Calculated properties

According to RPBE, diffusion of the pair of substitutional Zn and a vacancy on Ni sites along the Σ5 (310)[001] symmetric tilt grain boundary in CsCl-type NiAl (remark: not checked against measurements) has a segregation energy from the same defect in bulk NiAl (negative if bound) of -1.12 eV.

According to RPBE, diffusion of the interstitial H along the coincidence interface of NiAl(110) with N-terminated wurtzite AlN(000-1) (8:11 coincidence cell, rotation angle 12.4°, AlN strained by 3.7% and -2.7%) (remark: the same calculation in r2SCAN missed its lab check; an idealized interface) has a segregation energy from the same defect in bulk NiAl (negative if bound) of -0.77 eV.